r²SCAN+rVV10 predicts that Zr2Se2S (R-3m) has a mean atomic volume of 22 A^3/atom.
r²SCAN gives Sn3WO6 (R-3) a mean atomic volume of 15 A^3/atom.
r²SCAN gives Co2Si3 (P-3m1) a mean atomic volume of 12 A^3/atom.
vdW-DF-cx predicts that D023-ZrGa3 has a mean atomic volume of 17 A^3/atom.